First-principles data

MnMgO2 (No. 59) / r²SCAN+U / net spin moment: 0.0 Bohr magnetons per atom
Cr2RhC (R-3m) / DFT (r2SCAN) / net spin moment: 0.0 Bohr magnetons per atom
D019 Co3Mo (No. 194) / DFT (r2SCAN) / net spin moment: 0.0 Bohr magnetons per atom
TcNiBr6 (No. 162) / r²SCAN+U+rVV10 / net spin moment: 0.0 Bohr magnetons per atom